Computed values

Calculations on Y2PtAl3 [R-3m] with BEEF-vdW (remark: without LO-TO splitting) yield a top zone-centre optical mode of 366 cm⁻¹.